DFT results

[LAK] cubic intermetallic MgNbCuNi (No. 216): formation energy per atom = 0.0 eV atom⁻¹
[DFT (r2SCAN)] MgRhZn (Amm2), +1% biaxial strain in the (100) plane: volume = 15 A^3/atom
[hybrid DFT (HSE06)] Sr2Pt3Cu (R-3m): volume = 20 A^3/atom
[DD-RSH-CAM] Rb2BaCd2O4 (C2/m): calculated smallest direct gap = 4.192 eV
[DFT (r2SCAN)] tetragonal Ca3W2As6 (calcium tungsten arsenide) (No. 139): volume = 25 A^3/atom
[PET-OMat-S (machine-learned potential)] tetragonal intermetallic Sc3Pt2Zn (No. 123): elastic modulus C44 = 53.31 GPa, ν (Hill average) = 0.318, vL (polycrystal) = 4.336 km s⁻¹, shear sound speed (polycrystalline) = 2.241 km s⁻¹, Debye temperature derived from elastic moduli = 283.6 K
[r2SCAN+rVV10] monoclinic SnWS4 (tin tungsten sulfide) (No. 10): calculated energy gap = 0.0 eV
[rVV10] Bi4SOSe2Cl4 (Cm): volume = 27 A^3/atom
[AM05] zinc-blende ZnS, +2% biaxial strain in the (110) plane, other dimensions held: calculated smallest direct gap = 1.903 eV [experiment: unstrained ZnS (β, F-43m): band gap = 3.6 eV (0 K)]
[DFT (PBEsol)] cubic Ag3SbO4 (No. 218), +1% uniaxial strain along [110]: volume = 15 A^3/atom
[LAK] hexagonal HfZrVN3 (hafnium zirconium vanadium nitride) (No. 186) (remark: doubtful: it includes the strain energy of another functional's geometry): formation energy per atom = -1.4 eV atom⁻¹
[RPA@r2SCAN] cubic intermetallic ZrRhPdAl (No. 216): formation energy per atom = -0.9 eV atom⁻¹
[DFT (r2SCAN)] orthorhombic Ga2AlP3 (gallium aluminum phosphide) (No. 21) (remark: without LO-TO splitting): ω_max(Γ) = 451 1/cm
[HISS+SOC] orthorhombic intermetallic NbNi (No. 63): calculated energy gap = 0.0 eV
[HISS] tetragonal intermetallic Ti4TaAg3Al2 (No. 99): electronic density of states near the Fermi level (within about 0.2 eV) = 0.680 states/eV per atom
[DFT (r2SCAN)] tetragonal Sr2Li2SiGe (No. 99): formation energy per atom = -0.4 eV atom⁻¹